First-principles data

[GW (G0W0@r²SCAN)] barium orthogermanate (I4/mmm, tetragonal): calculated Eg (direct) = 4.984 eV